Simulation summary

When the gas-phase dissociation BBr3(thf) → BBr2(thf) + Br (thf: tetrahydrofuran) is calculated with B2GP-PLYP-D3(BJ)//ωB97X-D3(BJ) (remark: not checked against measurements), the bond dissociation energy (BDE) at 0 K is 4.12 eV.